DFT results

With r2SCAN, we obtain for Ru2CrGe in Fm-3m an atomic volume of 13.3 A^3/atom.